crystal  space group  case  method  remark  surface energy σ [J m⁻²]  experimental value
Pt₃Sb(105) surface  No. 139  -  r2SCAN  -  1.02  -
Mg₅Zn₂O₇(100) surface  No. 36  -  r2SCAN  -  1.39  -
Pt₃Ag₂Au₄(312̄) surface  No. 8  -  r2SCAN+rVV10  -  1.56  -
Co₁₇Ni₁₂(100) surface  No. 217  -  r2SCAN  -  2.26  -
Ba₁₂Zn₁₁PdZr₂S₂₈(101̄) surface  No. 8  -  r2SCAN  -  0.52  -
CsNi2Si2  I4/mmm  (001) surface, no spin  r2SCAN  -  0.32  -
TiTa₃S₆(0001) surface  No. 182  -  r2SCAN+rVV10  -  0.89  -
Nd₆Mg₃GeSe₁₄(101̄0) surface  No. 143  -  r2SCAN  -  0.64  -
LaMn2Ni3  Cmmm  (221) surface  r2SCAN  -  1.53  -
ordered In₀.₅GaAl₀.₅O₃(100) surface  No. 12  -  r2SCAN  -  0.59  -
Ca₂Cu₂Ga(110) surface  No. 71  -  PBEsol  -  0.84  -
Bi₅Nb₃O₁₆(001) surface  No. 3  -  r2SCAN  -  0.72  -
Mn₂GeO₆(0001) surface  No. 162  -  r2SCAN  -  1.06  -
half-Heusler SmPtSb(110) surface  -  -  r2SCAN  -  1.19  -
Mn₈Co₁₃Sb₈(112̄0) surface  No. 160  -  r2SCAN  -  1.49  -
NiPt₅GaAl(110) surface  No. 123  -  r2SCAN  -  2.05  -
KCuZrS₃(130) surface  No. 63  -  r2SCAN  -  0.41  -
LiWO₃(111) surface  No. 2  -  r2SCAN  -  0.33  -
PtOsP₈F₂₄(0001) surface  No. 160  -  r2SCAN+rVV10  -  0.13  -
TaNi₆Be(331) surface  No. 225  -  r2SCAN  -  2.62  -
Li₃CuO₃(101) surface  No. 136  -  r2SCAN+rVV10  -  0.85  -
Ni₃Ga₂GeSi₃(112̄0) surface  No. 156  NM calculation  r2SCAN  -  1.25  -
Zr4Ru7As6  Im-3m  (211) surface  r2SCAN  -  1.67  -
ZrCu₄Zn(311) surface  No. 216  -  r2SCAN  -  1.86  -
Cu₁₉O₁₀(010) surface  No. 10  -  r2SCAN+U+rVV10  may be polar  0.99  -
DyPaO₄(331) surface  No. 227  -  r2SCAN  -  1.32  -
Ta2WC3  Immm  (130) surface  r2SCAN  -  1.46  -
wurtzite zinc telluride(112̄0) surface  No. 186  -  r2SCAN+rVV10  -  0.40  ZnTe (F-43m): surface energy = 0.56 J/m² ((110) face, fracture energy, fracture experiments)
AgInSiS₄(301) surface  No. 82  -  r2SCAN  -  0.46  -
La₂₃TcO₂₅(O₂)₁₁F(010) surface  No. 6  -  r2SCAN  -  0.99  -
CaSc2O4  Pnma  (100) surface  r2SCAN  -  1.33  -
MgBeSi₂As₄(100) surface  No. 82  -  r2SCAN  -  0.78  -